Simulation summary

According to r²SCAN+rVV10, the etch step (*N)2SiF2 + HCl(g) → (*N)SiClF2 + *NH (HCl breaking the Si-N back bond; once the site has reacted with 1 HF) on amorphous Si₃N₄ surface terminated with 4.3 NH₂ and 4.3 NH per nm² (cleavage of the 1.71 Å bond of the Si initially coordinated by F at 1.59 and 1.60 Å and N at 1.71 and 1.73 Å, cell area 1.16 nm²) (remark: one patch of a glass that a learned potential made; one site of one small amorphous model; the saddle covers only a later part of the step; the saddle may be that of another motion; the surface is metastable, as it has a lower form) has a zero-point correction to the transition-state energy (relative to the separated reactants) of 0.15 eV.

At the level of a mean-field microkinetic model on RPBE//rev-vdW-DF2 (worse than guessing on published processes), the ABC-type thermal ALD process MeCpRh(CHD) → O₂ → NH₃ for Rh on Rh(111) (doses: 10 Pa for 2 s then 100 Pa for 10 s then 100 Pa for 10 s, with 5 s purges, chd: 1,3-cyclohexadiene) (remark: this model missed its lab check; depends on steps whose barriers are unknown; the model has no sink for the precursor's carbon, so any that stays limits growth; etching; that may be false, as this functional puts deposition too far uphill; the outcome rests on a by-product's vapour pressure, which is very unsure; etching may be this functional's error) shows a net Rh growth per cycle (400 °C) of -1.5 atoms/nm².

At the HSE06 on r²SCAN geometries level, an O atom (bonded to 4 Zn; 3.05 Å from the defect) at an O vacancy (charge 0; the missing O was bonded to 4 Zn; nearest metals Zn at 1.6 Å, Zn at 1.8 Å, Zn at 1.8 Å, Zn at 2.2 Å and Zn at 2.7 Å) in amorphous In-Zn oxide (In:Zn = 1:5) (remark: such values missed their lab check; a learned potential made the glass; it may ionize in a larger cell; the sign means little, as η is near 1) shows a quadrupole coupling C_Q of ¹⁷O of 2.53 MHz.

At the HISS level, a Se dopant on an O site in β-Ga₂O₃ (3-fold Ga-coordinated O site, mean distance 1.91 Å, total magnetic moment 1 μB for q = +1 and 0 μB for q = 0) (remark: one charge is never the lowest (negative U); the host also self-traps holes; such barriers missed their lab check, and real ones can be far lower) shows a classical capture barrier from the configuration-coordinate curves (hole capture at charge 0) of 0.26 eV and a Marcus capture barrier (hole capture at charge 0) of 0.18 eV.